Computed values

Mo-Ir-Rh compound Mo2Ir3Rh3 (space group P-6m2), neutral molybdenum antisite on the iridium site (MoIr), 24 atoms/cell by PBEsol → density of states within about 0.4 eV of the Fermi level 0.678 states/eV per atom